Simulation summary

Q: What does r²SCAN give for Σ7(123) Mo GB (form 2) + C_i (site 1) + C_Mo (tight site)?
A: The segregation energy per defect is -1.91 eV, the boundary energy is 0.78 J/m², the excess volume is 0.487 Å and the specific resistance is 1.129 fΩ m².

Q: What does HSE06 (VASP, on a learned potential's structure, coarse mesh) give for a Σ13(134) Mo grain boundary with O at interstitial site 1?
A: The segregation energy per defect is -2.68 eV.

Task: estimate the r2SCAN (our DFT code, on a learned potential's structure, coarse mesh) result for the Ru (21$\bar{3}$0) grain boundary with O segregated to interstitial sites 1 and 2.
Answer: segregation energy per defect -2.06 eV and boundary energy -0.26 J/m²

Task: estimate the r²SCAN result for a Σ17(410) grain boundary in Cu, second form, with C for its tight atom.
Answer: segregation energy per defect -1.08 eV, boundary energy 0.56 J/m² and excess volume 0.426 Å

Task: estimate the r2SCAN (our DFT code, on a learned potential's structure, coarse mesh) result for Ru (10$\bar{1}$2) GB structure 2 with C_i at site 3 and C_Ru at the loose site.
Answer: segregation energy per defect -0.0100 eV and boundary energy 1.42 J/m²

Task: estimate the r²SCAN result for a Σ19(116) grain boundary in Mo with O in hole 3 and S for its roomy atom and O for its tight atom.
Answer: segregation energy per defect -2.17 eV, boundary energy -1.25 J/m² and excess volume 1.20 Å

Q: What does HSE06 (VASP, on a learned potential's structure, coarse mesh) give for a Σ5(210) GB in Rh with interstitial S at site 1?
A: The segregation energy per defect is -2.10 eV.